Simulation summary

Ba2GaTiSe5 [Cmc21]; r2SCAN+rVV10; V/N: 27.3 Å³ per atom
Ca5 Cd1 Cu2 [I4/mcm]; r²SCAN; V/N: 28.7 Å³ per atom
Ba1 Ga3 In1 [I4mm]; r²SCAN; V/N: 24.5 Å³ per atom
Ba1 In2 [P6<sub>3</sub>/mmc]; r²SCAN; V/N: 33.2 Å³ per atom
Cu5 Pd1 Pt2 [I4/mmm]; r²SCAN; V/N: 12.9 Å³ per atom
MnRhPtAl [I-4m2]; r²SCAN; V/N: 14.1 Å³ per atom
Ag1 Cu1 Np2 O8 [P-1]; r²SCAN; V/N: 13.0 Å³ per atom
Ag1 Pt4 Te8 [F-43m]; r2SCAN+rVV10; V/N: 27.6 Å³ per atom
KNpO3 [Pnma]; r²SCAN; V/N: 15.9 Å³ per atom
Nb1 Ta2 W8 [C2/m]; r²SCAN; V/N: 16.4 Å³ per atom
Ag1 F6 Si1 [P-1]; r²SCAN; V/N: 12.1 Å³ per atom
Cl4 Cs2 I2 Te1 [I4/mmm]; r2SCAN+rVV10; V/N: 35.8 Å³ per atom